First-principles data

single Ru adatom atop a coherently strained Mo monolayer on Ru(0001); RPBE (remark: not checked against measurements; the added element's arrangement is assumed); hopping barrier along the easiest diffusion direction 0.425 eV